Relaxed structures from a DFT study of Nb on Si's site at the threading edge (a-type) dislocation in SiC (P63mc)

They can include metastable forms and reference structures, such as a clean host or a free molecule. Learned potentials proposed many of the starting structures, and made any amorphous part.

The defect in the dipole's cell (C240NbSi239, charge +1), relaxed in r2SCAN:
480
Lattice="13.9724 -16.1839 0.0157 16.7774 16.1839 -0.0009 0 0 10.0766" pbc="T T T"
Si 3.003 -3.272 0.005
Si 8.899 -3.328 0.009
Si 11.847 -3.198 0.009
Si 9.944 -0.522 0.008
Si 12.96 -0.448 0.009
Si 16.019 -0.397 0.016
Si 26.497 -0.402 0.015
Si 23.333 -0.277 0.038
Si 4.052 2.107 0.012
Si 7.653 2.099 0.025
Si 10.854 2.243 0.005
Si 9.013 4.914 0.003
Si 16.806 13.045 0
Si 4.8 -0.775 0.077
Si 7.106 -0.8 0.111
Si 19.17 -0.275 0.08
C 5.953 -3.475 1.849
C 19.722 2.59 1.827
C 22.661 2.56 1.826
C 14.849 -13.968 1.9
C 13.501 -11.275 1.897
C 16.632 -11.316 1.908
C 10.441 -11.24 1.887
C 9.007 -8.582 1.88
C 12.042 -8.601 1.891
C 15.117 -8.592 1.9
C 18.231 -8.574 1.907
C 21.332 -8.54 1.91
C 7.482 -6.007 1.875
C 10.503 -5.956 1.887
C 13.528 -5.905 1.896
C 16.61 -5.853 1.9
C 19.741 -5.749 1.911
C 22.882 -5.737 1.908
C 8.901 -3.358 1.885
C 3.015 -3.268 1.887
C 11.848 -3.222 1.897
C 14.878 -3.17 1.9
C 18.001 -3.074 1.905
C 24.586 -3.056 1.907
C 21.293 -2.965 1.891
C 7.284 -0.752 1.939
C 4.668 -0.687 1.926
C 1.83 -0.496 1.875
C 10.03 -0.541 1.887
C 12.974 -0.458 1.894
C 15.993 -0.405 1.903
C 26.519 -0.407 1.904
C 29.583 -0.444 1.899
C 23.417 -0.234 1.936
C 4.114 2.093 1.897
C 7.517 2.061 1.906
C 10.787 2.216 1.896
C 13.894 2.294 1.889
C 25.518 2.332 1.878
C 28.523 2.254 1.891
C 16.882 2.371 1.873
C 5.824 4.814 1.894
C 8.983 4.889 1.903
C 12.109 4.976 1.894
C 15.167 5.028 1.885
C 18.155 5.11 1.871
C 21.185 5.141 1.873
C 24.219 5.056 1.87
C 10.467 7.681 1.894
C 13.563 7.699 1.888
C 16.609 7.717 1.881
C 19.648 7.693 1.876
C 22.725 7.653 1.875
C 21.196 10.215 1.873
C 18.171 10.329 1.882
C 12.046 10.397 1.889
C 15.131 10.378 1.885
C 16.809 13.03 1.887
C 13.751 13.066 1.888
C 19.07 -0.218 1.964
Si 13.216 -14.86 2.526
Si 11.929 -12.158 2.524
Si 15.022 -12.186 2.524
Si 10.506 -9.483 2.523
Si 13.567 -9.495 2.526
Si 16.669 -9.5 2.527
Si 19.789 -9.513 2.527
Si 9.002 -6.85 2.522
Si 5.945 -6.815 2.52
Si 12.027 -6.835 2.525
Si 15.087 -6.792 2.526
Si 18.201 -6.729 2.527
Si 21.317 -6.68 2.529
Si 4.444 -4.251 2.514
Si 7.45 -4.292 2.515
Si 10.415 -4.206 2.523
Si 13.402 -4.121 2.525
Si 16.491 -4.048 2.526
Si 26.121 -3.995 2.533
Si 19.688 -3.885 2.53
Si 22.926 -3.896 2.538
Si 5.969 -1.777 2.511
Si 8.72 -1.612 2.523
Si 3.184 -1.508 2.533
Si 11.567 -1.437 2.522
Si 14.558 -1.383 2.519
Si 17.668 -1.282 2.514
Si 24.875 -1.277 2.539
Si 27.993 -1.344 2.531
Si 5.73 0.962 2.469
Si 9.293 1.183 2.507
Si 2.375 1.252 2.505
Si 12.446 1.319 2.516
Si 15.484 1.378 2.513
Si 26.937 1.365 2.524
Si 18.434 1.494 2.493
Si 23.968 1.49 2.515
Si 4.215 3.909 2.502
Si 7.426 3.895 2.502
Si 10.598 4.02 2.513
Si 13.687 4.087 2.516
Si 16.709 4.147 2.511
Si 25.668 4.093 2.518
Si 19.678 4.298 2.514
Si 22.686 4.273 2.515
Si 8.929 6.725 2.517
Si 12.034 6.782 2.518
Si 15.102 6.807 2.518
Si 18.126 6.845 2.516
Si 24.244 6.784 2.518
Si 21.181 6.856 2.518
Si 19.661 9.417 2.519
Si 10.471 9.506 2.516
Si 13.581 9.488 2.517
Si 16.635 9.472 2.519
Si 15.248 12.149 2.518
Si 18.261 12.078 2.52
Si 17.057 14.804 2.516
Nb 21.426 -0.912 2.631
Si 21.182 1.875 2.553
C 5.951 -1.866 4.328
C 21.179 1.738 4.3
C 13.264 -14.866 4.426
C 11.947 -12.168 4.419
C 15.039 -12.189 4.424
C 10.509 -9.497 4.414
C 13.573 -9.502 4.421
C 16.676 -9.5 4.429
C 19.792 -9.523 4.436
C 9.001 -6.867 4.405
C 5.941 -6.829 4.4
C 12.024 -6.849 4.416
C 15.084 -6.799 4.426
C 18.207 -6.725 4.435
C 21.32 -6.685 4.438
C 4.438 -4.281 4.387
C 7.451 -4.325 4.391
C 10.411 -4.235 4.405
C 13.382 -4.137 4.42
C 16.478 -4.057 4.431
C 26.147 -4.009 4.435
C 22.952 -3.916 4.449
C 19.709 -3.844 4.444
C 8.744 -1.69 4.403
C 3.227 -1.53 4.407
C 11.521 -1.466 4.416
C 14.492 -1.409 4.416
C 28.051 -1.358 4.425
C 17.563 -1.331 4.404
C 24.958 -1.305 4.425
C 5.668 1.049 4.416
C 9.265 1.18 4.424
C 2.412 1.256 4.417
C 12.391 1.307 4.421
C 26.984 1.35 4.418
C 15.421 1.369 4.417
C 24.004 1.44 4.405
C 18.339 1.532 4.402
C 4.218 3.92 4.412
C 7.416 3.869 4.416
C 10.583 4.008 4.417
C 13.665 4.073 4.416
C 16.686 4.14 4.41
C 25.674 4.07 4.413
C 22.683 4.228 4.393
C 19.674 4.255 4.394
C 8.922 6.711 4.42
C 12.029 6.77 4.418
C 15.096 6.796 4.412
C 18.125 6.827 4.401
C 21.178 6.836 4.395
C 24.24 6.767 4.402
C 19.659 9.401 4.397
C 10.474 9.494 4.421
C 13.588 9.478 4.415
C 16.642 9.461 4.406
C 15.274 12.137 4.41
C 18.279 12.066 4.4
C 17.11 14.787 4.411
C 21.836 -1.186 4.472
Si 14.882 -13.973 5.048
Si 10.452 -11.254 5.044
Si 13.515 -11.283 5.044
Si 16.638 -11.321 5.041
Si 9.005 -8.595 5.042
Si 12.042 -8.613 5.044
Si 15.116 -8.601 5.044
Si 18.233 -8.583 5.047
Si 21.33 -8.555 5.049
Si 7.477 -6.027 5.041
Si 10.495 -5.976 5.044
Si 13.514 -5.919 5.045
Si 16.6 -5.865 5.048
Si 19.749 -5.754 5.049
Si 5.948 -3.521 5.046
Si 8.889 -3.415 5.048
Si 3.041 -3.284 5.034
Si 11.815 -3.241 5.044
Si 14.842 -3.187 5.046
Si 4.783 -0.706 5.002
Si 26.6 -0.416 5.048
Si 23.533 -0.301 5.034
Si 7.502 2.018 5.04
Si 4.113 2.107 5.023
Si 10.752 2.21 5.041
Si 28.561 2.243 5.048
Si 13.84 2.285 5.046
Si 25.547 2.304 5.049
Si 19.736 2.524 5.04
Si 22.65 2.484 5.032
Si 5.821 4.801 5.032
Si 8.97 4.865 5.029
Si 12.092 4.965 5.036
Si 15.147 5.024 5.039
Si 24.218 5.036 5.041
Si 18.152 5.094 5.04
Si 21.185 5.116 5.029
Si 22.72 7.64 5.038
Si 10.466 7.664 5.035
Si 13.562 7.691 5.037
Si 16.612 7.708 5.037
Si 19.649 7.682 5.036
Si 21.194 10.201 5.039
Si 18.183 10.321 5.035
Si 12.062 10.384 5.037
Si 15.147 10.37 5.037
Si 16.845 13.021 5.036
Si 13.793 13.057 5.035
Si 22.895 -5.762 5.051
Si 17.977 -3.092 5.055
Si 24.637 -3.074 5.056
Si 21.381 -2.966 5.079
Si 7.256 -1.01 5.095
Si 9.954 -0.559 5.065
Si 1.91 -0.505 5.057
Si 12.888 -0.47 5.051
Si 29.654 -0.452 5.054
Si 15.852 -0.391 5.057
Si 18.643 -0.11 5.119
Si 16.808 2.391 5.056
C 14.868 -13.968 6.942
C 13.507 -11.271 6.934
C 16.63 -11.311 6.936
C 10.445 -11.243 6.928
C 9.008 -8.573 6.921
C 12.041 -8.595 6.93
C 15.116 -8.59 6.937
C 18.233 -8.582 6.945
C 21.333 -8.55 6.948
C 7.483 -5.996 6.915
C 10.493 -5.943 6.924
C 13.519 -5.899 6.934
C 16.609 -5.855 6.944
C 19.745 -5.75 6.947
C 5.949 -3.498 6.907
C 3.035 -3.28 6.904
C 8.866 -3.347 6.914
C 11.812 -3.218 6.927
C 14.856 -3.168 6.935
C 17.994 -3.08 6.947
C 5.127 -0.784 6.876
C 6.766 -0.806 6.89
C 2.032 -0.51 6.939
C 9.803 -0.547 6.943
C 12.868 -0.466 6.936
C 29.675 -0.451 6.941
C 15.908 -0.413 6.937
C 26.597 -0.417 6.937
C 18.943 -0.32 6.899
C 23.549 -0.33 6.91
C 4.11 2.112 6.927
C 7.588 2.091 6.937
C 10.799 2.23 6.936
C 28.546 2.249 6.936
C 13.881 2.292 6.936
C 25.528 2.308 6.931
C 16.872 2.358 6.936
C 19.752 2.568 6.896
C 22.64 2.551 6.888
C 5.832 4.795 6.933
C 8.997 4.901 6.925
C 12.113 4.985 6.929
C 15.169 5.03 6.926
C 18.163 5.114 6.914
C 24.214 5.064 6.915
C 21.185 5.174 6.894
C 10.469 7.684 6.93
C 13.567 7.705 6.927
C 16.614 7.724 6.919
C 19.647 7.71 6.911
C 22.725 7.673 6.912
C 21.194 10.224 6.911
C 18.179 10.337 6.915
C 12.049 10.4 6.931
C 15.142 10.385 6.924
C 16.842 13.032 6.919
C 13.773 13.067 6.925
C 22.876 -5.734 6.95
C 24.589 -3.06 6.951
C 21.295 -2.878 6.969
Si 4.574 -2.493 7.546
Si 22.338 0.857 7.543
Si 21.203 3.484 7.541
Si 16.524 -13.113 7.57
Si 13.362 -13.048 7.568
Si 11.996 -10.365 7.564
Si 15.085 -10.392 7.565
Si 18.229 -10.437 7.568
Si 8.973 -10.305 7.562
Si 7.491 -7.708 7.561
Si 10.524 -7.698 7.563
Si 13.568 -7.691 7.564
Si 16.66 -7.678 7.567
Si 19.773 -7.621 7.568
Si 22.875 -7.59 7.572
Si 5.954 -5.18 7.562
Si 8.96 -5.092 7.567
Si 11.965 -5.003 7.563
Si 15.019 -4.97 7.565
Si 18.127 -4.9 7.567
Si 24.484 -4.863 7.57
Si 21.303 -4.791 7.572
Si 7.336 -2.543 7.569
Si 10.241 -2.328 7.565
Si 13.251 -2.258 7.564
Si 16.321 -2.208 7.567
Si 26.251 -2.189 7.57
Si 19.502 -2.089 7.563
Si 23.068 -2.077 7.575
Si 3.754 0.34 7.567
Si 8.084 0.337 7.587
Si 0.559 0.446 7.561
Si 11.229 0.453 7.572
Si 14.285 0.514 7.575
Si 25.164 0.545 7.57
Si 28.21 0.482 7.571
Si 17.282 0.601 7.593
Si 20.12 0.888 7.554
Si 5.841 2.925 7.57
Si 9.127 3.093 7.56
Si 12.28 3.194 7.563
Si 27.084 3.18 7.567
Si 15.321 3.258 7.57
Si 24.143 3.336 7.552
Si 18.258 3.387 7.556
Si 7.39 5.771 7.555
Si 10.522 5.862 7.556
Si 13.616 5.919 7.559
Si 16.644 5.975 7.558
Si 19.662 5.997 7.556
Si 22.72 5.963 7.557
Si 21.189 8.514 7.557
Si 12.019 8.599 7.556
Si 15.097 8.614 7.556
Si 18.141 8.595 7.555
Si 19.724 11.16 7.555
Si 13.63 11.288 7.555
Si 16.7 11.264 7.555
Si 18.419 13.902 7.555
Si 15.376 13.961 7.554
C 8.963 -10.299 9.442
C 7.494 -7.693 9.44
C 5.959 -5.15 9.433
C 8.979 -5.074 9.449
C 4.517 -2.479 9.428
C 7.395 -2.501 9.436
C 3.562 0.368 9.435
C 8.285 0.377 9.444
C 20.412 0.883 9.44
C 22.042 0.871 9.432
C 24.113 3.341 9.418
C 18.297 3.388 9.419
C 21.204 3.532 9.405
C 16.658 5.979 9.442
C 19.665 6.013 9.434
C 22.723 5.979 9.433
C 21.194 8.525 9.438
C 15.095 8.622 9.449
C 18.137 8.602 9.442
C 19.71 11.166 9.444
C 16.682 11.274 9.448
C 18.367 13.913 9.446
C 15.325 13.969 9.449
C 14.43 -15.725 9.46
C 16.494 -13.103 9.473
C 13.323 -13.037 9.462
C 11.983 -10.356 9.456
C 15.075 -10.383 9.466
C 18.23 -10.436 9.474
C 10.527 -7.688 9.45
C 13.571 -7.678 9.461
C 16.665 -7.668 9.468
C 19.773 -7.607 9.474
C 22.875 -7.581 9.476
C 11.984 -4.984 9.458
C 15.039 -4.953 9.463
C 18.142 -4.882 9.469
C 24.467 -4.852 9.471
C 21.303 -4.784 9.471
C 10.295 -2.302 9.454
C 13.307 -2.238 9.46
C 16.378 -2.188 9.466
C 26.198 -2.181 9.47
C 19.559 -2.066 9.479
C 23.005 -2.074 9.484
C 11.346 0.476 9.453
C 14.395 0.528 9.462
C 28.121 0.492 9.463
C 17.459 0.595 9.471
C 25.026 0.557 9.467
C 5.847 2.885 9.468
C 9.164 3.11 9.467
C 12.326 3.209 9.46
C 27.044 3.192 9.45
C 15.372 3.269 9.451
C 7.392 5.775 9.462
C 10.535 5.875 9.46
C 13.633 5.929 9.453
C 12.018 8.609 9.455
C 13.611 11.297 9.451
Si 19.819 2.57 10.044
Si 22.587 2.556 10.044
Si 14.818 -13.963 10.087
Si 13.488 -11.264 10.084
Si 16.614 -11.307 10.088
Si 10.428 -11.23 10.08
Si 9.003 -8.563 10.079
Si 12.038 -8.586 10.082
Si 15.112 -8.583 10.084
Si 18.231 -8.579 10.085
Si 21.333 -8.544 10.088
Si 7.484 -5.972 10.08
Si 10.503 -5.934 10.082
Si 13.529 -5.887 10.082
Si 16.617 -5.845 10.082
Si 19.744 -5.755 10.086
Si 22.877 -5.735 10.085
Si 5.949 -3.434 10.064
Si 14.889 -3.152 10.084
Si 18.023 -3.063 10.082
Si 24.562 -3.045 10.087
Si 21.29 -2.923 10.074
Si 1.9 -0.498 10.069
Si 29.591 -0.44 10.089
Si 13.938 2.307 10.081
Si 25.476 2.328 10.076
Si 28.497 2.259 10.083
Si 16.939 2.376 10.074
Si 5.832 4.792 10.072
Si 12.133 4.998 10.078
Si 15.189 5.044 10.076
Si 18.186 5.121 10.07
Si 24.2 5.068 10.07
Si 21.19 5.198 10.077
Si 10.476 7.692 10.074
Si 13.571 7.715 10.075
Si 16.618 7.731 10.075
Si 19.651 7.726 10.076
Si 22.73 7.688 10.076
Si 21.199 10.246 10.077
Si 18.169 10.344 10.076
Si 12.041 10.41 10.072
Si 15.131 10.394 10.074
Si 13.739 13.08 10.074

The defect in the dipole's cell (C240NbSi239, charge +1), relaxed in r2SCAN:
480
Lattice="13.9724 -16.1839 0.0157 16.7774 16.1839 -0.0009 0 0 10.0766" pbc="T T T"
Si 19.752 -5.751 0.012
Si 3.01 -3.268 0.006
Si 8.909 -3.332 0.008
Si 11.86 -3.202 0.008
Si 9.959 -0.527 0.007
Si 26.486 -0.411 0.014
Si 23.32 -0.301 0.027
Si 4.045 2.108 0.011
Si 7.654 2.094 0.023
Si 9.013 4.908 0.002
Si 16.81 13.046 0
Si 4.811 -0.771 0.076
Si 7.12 -0.804 0.111
Si 19.179 -0.258 0.07
C 5.962 -3.47 1.85
C 19.712 2.615 1.825
C 14.834 -13.967 1.901
C 10.419 -11.256 1.891
C 13.489 -11.278 1.9
C 16.624 -11.313 1.909
C 8.997 -8.595 1.883
C 12.036 -8.609 1.894
C 15.116 -8.589 1.902
C 18.234 -8.567 1.908
C 21.333 -8.543 1.911
C 7.487 -6.008 1.876
C 10.508 -5.966 1.887
C 13.535 -5.906 1.896
C 16.623 -5.844 1.902
C 22.894 -5.756 1.907
C 19.762 -5.731 1.914
C 8.916 -3.369 1.884
C 3.023 -3.261 1.887
C 11.862 -3.227 1.896
C 14.898 -3.167 1.897
C 18.033 -3.056 1.902
C 24.605 -3.08 1.904
C 21.374 -2.932 1.903
C 7.31 -0.765 1.934
C 4.681 -0.678 1.927
C 1.831 -0.493 1.876
C 10.048 -0.549 1.887
C 12.991 -0.46 1.89
C 16.007 -0.391 1.89
C 26.499 -0.418 1.906
C 29.574 -0.446 1.901
C 23.365 -0.321 1.929
C 19.009 -0.137 1.928
C 4.098 2.1 1.897
C 7.506 2.056 1.904
C 10.784 2.21 1.893
C 28.499 2.246 1.895
C 13.891 2.295 1.88
C 25.47 2.297 1.887
C 16.857 2.398 1.859
C 22.589 2.497 1.859
C 5.819 4.814 1.895
C 8.98 4.883 1.902
C 12.106 4.972 1.89
C 15.159 5.037 1.879
C 24.192 5.03 1.877
C 18.143 5.125 1.866
C 21.18 5.146 1.875
C 10.469 7.672 1.893
C 13.562 7.699 1.886
C 16.606 7.726 1.879
C 19.649 7.699 1.877
C 22.725 7.653 1.876
C 21.201 10.219 1.874
C 18.175 10.335 1.882
C 12.052 10.387 1.889
C 15.134 10.381 1.885
C 16.814 13.033 1.887
C 13.756 13.062 1.888
Si 13.199 -14.862 2.529
Si 11.913 -12.164 2.527
Si 15.012 -12.185 2.526
Si 10.497 -9.494 2.526
Si 13.563 -9.496 2.528
Si 16.668 -9.495 2.528
Si 19.789 -9.513 2.527
Si 9.003 -6.859 2.523
Si 5.949 -6.813 2.521
Si 12.032 -6.84 2.525
Si 15.096 -6.786 2.527
Si 18.213 -6.719 2.53
Si 21.325 -6.687 2.533
Si 7.459 -4.293 2.515
Si 4.452 -4.245 2.514
Si 10.429 -4.215 2.522
Si 13.42 -4.119 2.525
Si 16.516 -4.033 2.527
Si 26.137 -4.009 2.534
Si 19.714 -3.865 2.54
Si 22.972 -3.939 2.539
Si 5.985 -1.769 2.51
Si 8.74 -1.625 2.52
Si 3.192 -1.5 2.534
Si 11.587 -1.442 2.521
Si 14.581 -1.378 2.521
Si 17.677 -1.265 2.521
Si 24.88 -1.311 2.544
Si 27.985 -1.349 2.534
Si 5.702 0.983 2.473
Si 9.29 1.17 2.506
Si 2.362 1.256 2.507
Si 12.449 1.315 2.512
Si 15.481 1.385 2.51
Si 23.913 1.446 2.542
Si 26.91 1.354 2.531
Si 18.4 1.558 2.495
Si 4.206 3.914 2.503
Si 7.421 3.892 2.501
Si 10.597 4.013 2.51
Si 13.685 4.086 2.512
Si 25.642 4.07 2.525
Si 16.696 4.164 2.51
Si 22.656 4.247 2.527
Si 19.664 4.328 2.513
Si 8.93 6.718 2.517
Si 12.036 6.775 2.516
Si 15.1 6.812 2.515
Si 24.232 6.769 2.522
Si 18.122 6.858 2.516
Si 21.181 6.862 2.521
Si 19.665 9.423 2.52
Si 10.481 9.491 2.518
Si 13.587 9.484 2.517
Si 16.637 9.479 2.518
Si 18.268 12.085 2.521
Si 15.255 12.151 2.519
Si 17.055 14.806 2.517
Si 21.783 -1.224 2.641
Si 21.101 1.867 2.627
C 5.964 -1.858 4.327
C 13.245 -14.867 4.428
C 11.933 -12.173 4.423
C 15.03 -12.188 4.426
C 10.504 -9.505 4.417
C 13.573 -9.501 4.423
C 16.675 -9.497 4.43
C 19.792 -9.524 4.436
C 9.004 -6.874 4.406
C 12.033 -6.852 4.417
C 5.946 -6.824 4.401
C 15.097 -6.788 4.427
C 18.218 -6.722 4.436
C 21.328 -6.692 4.44
C 4.445 -4.273 4.387
C 7.46 -4.324 4.391
C 10.426 -4.241 4.405
C 13.403 -4.132 4.42
C 16.508 -4.029 4.432
C 26.151 -4.012 4.435
C 19.73 -3.851 4.447
C 22.966 -3.936 4.449
C 8.767 -1.702 4.401
C 3.235 -1.521 4.409
C 11.549 -1.468 4.415
C 14.547 -1.393 4.416
C 28.031 -1.358 4.427
C 17.666 -1.256 4.395
C 24.908 -1.311 4.428
C 5.649 1.061 4.416
C 9.268 1.172 4.422
C 2.4 1.261 4.418
C 12.399 1.304 4.417
C 26.952 1.343 4.423
C 15.431 1.367 4.407
C 23.945 1.418 4.418
C 18.35 1.58 4.386
C 21.07 1.634 4.381
C 4.21 3.924 4.413
C 7.412 3.865 4.416
C 10.583 4.003 4.414
C 13.667 4.07 4.411
C 16.682 4.149 4.406
C 25.651 4.054 4.418
C 22.65 4.199 4.404
C 19.659 4.32 4.39
C 8.924 6.705 4.42
C 12.031 6.765 4.416
C 15.096 6.801 4.41
C 24.231 6.753 4.407
C 18.116 6.85 4.399
C 21.18 6.851 4.397
C 19.662 9.411 4.397
C 10.481 9.484 4.422
C 13.592 9.478 4.414
C 16.643 9.473 4.405
C 15.276 12.143 4.411
C 18.285 12.075 4.4
C 17.105 14.792 4.412
C 21.661 -1.16 4.463
Nb 19.48 -0.216 4.858
Si 14.868 -13.972 5.049
Si 10.435 -11.264 5.047
Si 13.506 -11.284 5.046
Si 16.632 -11.318 5.042
Si 8.998 -8.605 5.044
Si 12.04 -8.617 5.045
Si 15.119 -8.595 5.046
Si 18.235 -8.581 5.048
Si 21.333 -8.561 5.05
Si 7.483 -6.026 5.042
Si 10.501 -5.982 5.044
Si 13.524 -5.915 5.045
Si 16.617 -5.85 5.049
Si 5.958 -3.516 5.045
Si 8.905 -3.423 5.048
Si 3.049 -3.276 5.035
Si 11.832 -3.244 5.042
Si 14.864 -3.17 5.043
Si 4.796 -0.696 5.002
Si 12.928 -0.473 5.044
Si 15.969 -0.395 5.031
Si 23.438 -0.325 5.038
Si 7.498 2.012 5.04
Si 4.102 2.113 5.024
Si 10.758 2.203 5.037
Si 13.853 2.278 5.038
Si 16.823 2.378 5.039
Si 22.571 2.449 5.042
Si 19.698 2.608 5.028
Si 5.818 4.799 5.032
Si 8.971 4.858 5.028
Si 12.094 4.958 5.033
Si 15.146 5.025 5.035
Si 24.191 5.017 5.045
Si 18.135 5.121 5.038
Si 21.177 5.136 5.034
Si 22.721 7.646 5.04
Si 10.47 7.655 5.034
Si 13.563 7.69 5.035
Si 16.606 7.721 5.036
Si 19.647 7.693 5.036
Si 21.199 10.207 5.039
Si 18.186 10.33 5.035
Si 12.066 10.378 5.038
Si 15.148 10.375 5.037
Si 16.848 13.025 5.037
Si 13.792 13.056 5.037
Si 19.76 -5.755 5.051
Si 22.904 -5.774 5.055
Si 18.017 -3.051 5.056
Si 24.636 -3.086 5.058
Si 21.397 -2.971 5.071
Si 7.281 -1.027 5.099
Si 9.976 -0.566 5.063
Si 1.91 -0.501 5.057
Si 29.643 -0.452 5.055
Si 26.57 -0.422 5.051
Si 28.539 2.239 5.051
Si 25.505 2.287 5.054
C 14.856 -13.969 6.943
C 10.432 -11.251 6.933
C 13.498 -11.273 6.936
C 16.624 -11.31 6.938
C 9.004 -8.579 6.923
C 12.038 -8.599 6.932
C 15.116 -8.588 6.939
C 18.234 -8.582 6.946
C 21.334 -8.555 6.948
C 7.487 -5.996 6.916
C 10.498 -5.948 6.925
C 13.526 -5.9 6.935
C 16.619 -5.849 6.944
C 5.957 -3.496 6.906
C 8.877 -3.351 6.914
C 3.042 -3.275 6.904
C 11.825 -3.221 6.927
C 14.874 -3.167 6.934
C 5.137 -0.781 6.876
C 6.779 -0.808 6.888
C 9.819 -0.552 6.94
C 2.03 -0.508 6.939
C 12.891 -0.47 6.93
C 29.667 -0.452 6.943
C 15.944 -0.421 6.917
C 26.58 -0.424 6.94
C 18.974 -0.333 6.865
C 23.521 -0.344 6.915
C 4.103 2.114 6.927
C 7.589 2.087 6.937
C 10.804 2.225 6.933
C 28.529 2.244 6.939
C 13.887 2.288 6.928
C 25.504 2.296 6.938
C 16.878 2.356 6.923
C 22.62 2.548 6.897
C 19.741 2.597 6.895
C 5.83 4.793 6.933
C 8.997 4.896 6.924
C 12.113 4.981 6.925
C 15.168 5.031 6.922
C 18.156 5.127 6.913
C 24.201 5.056 6.921
C 21.18 5.184 6.899
C 10.471 7.677 6.93
C 13.567 7.704 6.925
C 16.612 7.732 6.918
C 19.646 7.718 6.911
C 22.724 7.676 6.915
C 21.197 10.228 6.912
C 18.181 10.343 6.915
C 12.053 10.395 6.931
C 15.144 10.388 6.923
C 16.844 13.035 6.92
C 13.773 13.065 6.926
C 19.755 -5.751 6.95
C 22.882 -5.745 6.954
C 18.02 -3.071 6.951
C 24.593 -3.07 6.953
C 21.317 -2.899 6.97
Si 4.583 -2.489 7.546
Si 17.326 0.589 7.544
Si 20.112 0.912 7.546
Si 21.193 3.495 7.549
Si 13.349 -13.051 7.57
Si 16.516 -13.113 7.571
Si 11.986 -10.371 7.567
Si 15.079 -10.392 7.567
Si 18.226 -10.437 7.569
Si 8.961 -10.312 7.565
Si 7.491 -7.708 7.563
Si 10.522 -7.703 7.565
Si 13.567 -7.692 7.565
Si 16.662 -7.675 7.567
Si 19.776 -7.623 7.57
Si 5.959 -5.178 7.563
Si 8.967 -5.095 7.567
Si 11.972 -5.006 7.563
Si 15.027 -4.967 7.564
Si 18.139 -4.894 7.568
Si 24.488 -4.873 7.571
Si 21.315 -4.796 7.577
Si 7.348 -2.546 7.569
Si 10.255 -2.332 7.564
Si 13.267 -2.26 7.561
Si 16.342 -2.202 7.561
Si 26.25 -2.197 7.57
Si 19.538 -2.097 7.574
Si 23.07 -2.093 7.574
Si 3.756 0.341 7.567
Si 8.097 0.335 7.586
Si 0.554 0.445 7.561
Si 11.247 0.449 7.568
Si 14.315 0.509 7.559
Si 25.141 0.531 7.57
Si 28.197 0.477 7.572
Si 22.327 0.858 7.558
Si 5.839 2.923 7.57
Si 9.13 3.087 7.558
Si 12.285 3.189 7.558
Si 27.064 3.17 7.57
Si 15.326 3.254 7.557
Si 24.123 3.329 7.56
Si 18.247 3.4 7.553
Si 7.389 5.766 7.555
Si 10.523 5.855 7.554
Si 13.615 5.916 7.555
Si 16.638 5.983 7.555
Si 19.655 6.006 7.556
Si 22.715 5.967 7.561
Si 21.189 8.519 7.558
Si 8.906 8.585 7.556
Si 12.021 8.593 7.555
Si 15.095 8.617 7.556
Si 18.14 8.602 7.555
Si 19.729 11.165 7.556
Si 13.632 11.286 7.555
Si 16.702 11.267 7.555
Si 18.423 13.904 7.555
Si 15.377 13.96 7.555
C 8.949 -10.308 9.447
C 7.493 -7.694 9.442
C 5.963 -5.149 9.434
C 8.984 -5.078 9.449
C 4.525 -2.475 9.429
C 7.405 -2.505 9.434
C 3.564 0.368 9.436
C 8.296 0.374 9.442
C 11.359 0.471 9.45
C 17.474 0.601 9.442
C 20.413 0.896 9.435
C 22.036 0.861 9.441
C 15.371 3.273 9.44
C 24.09 3.328 9.433
C 18.292 3.4 9.417
C 21.201 3.538 9.412
C 13.63 5.928 9.449
C 16.652 5.987 9.439
C 19.661 6.019 9.435
C 22.718 5.981 9.437
C 21.194 8.528 9.439
C 15.093 8.624 9.447
C 18.137 8.607 9.442
C 19.714 11.17 9.445
C 16.684 11.276 9.448
C 18.371 13.915 9.446
C 15.327 13.967 9.45
C 14.425 -15.728 9.462
C 16.484 -13.103 9.474
C 13.308 -13.042 9.465
C 11.97 -10.363 9.459
C 15.067 -10.384 9.468
C 18.226 -10.436 9.475
C 10.523 -7.695 9.452
C 13.568 -7.681 9.462
C 16.666 -7.666 9.47
C 19.776 -7.606 9.476
C 22.877 -7.588 9.476
C 11.988 -4.989 9.458
C 15.046 -4.953 9.463
C 18.153 -4.878 9.47
C 24.473 -4.862 9.471
C 21.314 -4.782 9.482
C 10.306 -2.307 9.453
C 13.319 -2.242 9.458
C 16.396 -2.187 9.463
C 26.2 -2.19 9.469
C 19.589 -2.062 9.494
C 23.017 -2.09 9.478
C 14.411 0.526 9.45
C 25.007 0.541 9.472
C 28.109 0.484 9.466
C 5.842 2.883 9.468
C 9.164 3.105 9.465
C 12.328 3.206 9.454
C 27.023 3.18 9.457
C 7.391 5.772 9.462
C 10.534 5.869 9.458
C 12.018 8.604 9.454
C 13.613 11.295 9.451
Si 19.811 2.585 10.042
Si 14.807 -13.964 10.088
Si 13.477 -11.267 10.086
Si 16.607 -11.306 10.089
Si 10.413 -11.24 10.084
Si 8.997 -8.57 10.081
Si 12.033 -8.591 10.083
Si 15.11 -8.582 10.085
Si 18.232 -8.577 10.086
Si 21.334 -8.549 10.088
Si 7.487 -5.973 10.081
Si 10.506 -5.939 10.082
Si 13.534 -5.888 10.082
Si 16.624 -5.841 10.083
Si 22.884 -5.746 10.084
Si 5.957 -3.432 10.064
Si 14.905 -3.15 10.081
Si 18.042 -3.057 10.081
Si 24.573 -3.059 10.083
Si 21.322 -2.92 10.073
Si 1.901 -0.497 10.069
Si 12.978 -0.451 10.08
Si 16.039 -0.391 10.077
Si 29.586 -0.443 10.089
Si 10.858 2.237 10.079
Si 13.943 2.304 10.072
Si 25.452 2.311 10.082
Si 28.48 2.252 10.086
Si 16.937 2.377 10.058
Si 22.562 2.542 10.062
Si 5.829 4.79 10.072
Si 12.134 4.993 10.074
Si 15.187 5.046 10.07
Si 18.178 5.131 10.067
Si 24.185 5.059 10.075
Si 21.184 5.205 10.079
Si 10.478 7.684 10.073
Si 13.572 7.713 10.073
Si 16.616 7.737 10.073
Si 19.65 7.732 10.077
Si 22.728 7.689 10.078
Si 21.202 10.25 10.077
Si 18.172 10.348 10.077
Si 12.047 10.402 10.072
Si 15.134 10.395 10.074
Si 13.744 13.075 10.074
